Computed values

interstitially C-doped (111) twin boundary in MnP-type NiSi, solute coverage of 0.88 nm⁻²
functional: RPBE
remark: not checked against measurements
segregation energy from the same sort of site in bulk NiSi (negative if bound) (most stable site): -1.47 eV